Calculated properties

Task: estimate the DFT-PBEsol result for a (001) film of TiSi2 (about 7 Å thick).
Answer: work function 4.49 eV